orthorhombic rhodium silicide (RhSi) (Pnma), Y_{Si}
functional: DFT-r2SCAN
Bader charge of Y: 1.62 e
magnetic moment of Y: 0 μB
relaxation volume: 14.7 Å³
shortest Y-Rh distance: 2.62 Å
shortest Y-Si distance: 2.89 Å

m-HfO2, Y_{Hf}-Li_{i} complex, charge 0, atom: Y with 7 O at 2.16 to 2.38 Å, part of the defect
functional: DFT-r2SCAN
Bader charge of Y (ground state): 2.23 e

zircon (ZrSiO4), Y_{Zr}-H_{i} complex, charge 0, atom: Y with 8 O at 2.20 to 2.52 Å, part of the defect
functional: DFT-r2SCAN
Bader charge of Y (ground state): 2.30 e

cubic Y2O3 (Ia-3), Ge on Y's site next to interstitial H, charge +2, on the Y site with 6 O at 2.25 to 2.33 Å, atom: Y with 6 O at 2.22 to 2.42 Å and 1 H at 2.33 Å, 2.3 Å from the defect
functional: DFT-r2SCAN
Bader charge of Y (ground state): 2.20 e
change in the Bader charge of Y (from the perfect crystal): 0.00 e

Y atom dissolved interstitially in amorphous Ni50Ta50, geometry-optimized from the largest cavities, site average
functional: DFT-r2SCAN
remark: a learned potential made the glass
Bader charge of Y (at rest): 1.44 e
Bader volume of Y (at rest): 14.0 Å³
magnetic moment of Y (at rest): 0 μB
distance from Y to its nearest atom (at rest): 2.59 Å

m-ZrO2, Y_{Zr}-H_{i} complex, charge 0, atom: Y with 7 O at 2.16 to 2.36 Å and 1 H at 2.73 Å, part of the defect
functional: DFT-r2SCAN
Bader charge of Y (ground state): 2.23 e

α-Al2O3 (R-3c), Ge on Al's site next to Y on Al's site, charge +1, atom: Y with 9 O at 2.05 to 2.99 Å, part of the defect
functional: DFT-r2SCAN
Bader charge of Y (ground state): 2.18 e

A-La2O3, Y_{La}-Zr_{La} complex, charge -1, atom: Y with 6 O at 2.21 to 2.45 Å, part of the defect
functional: DFT-r2SCAN
Bader charge of Y (ground state): 2.19 e

monoclinic ZrO2(010) between TiN(001) electrodes with 5.5 more O per nm², added Y atom (bonded to 7 O at 2.14 to 2.48 Å; 2.9 Å into the monoclinic ZrO2(010) from the electrode's outer plane) at Y on Zr's site (2.9 Å into the monoclinic ZrO2(010) from the electrode's outer plane) in a stack
functional: DFT-r2SCAN
remark: one small model of the interface
Bader charge of Y (ground state): 2.25 e
gain of electrons on the atom with a core hole (in the bands within about 1 eV of the Fermi level): 0.17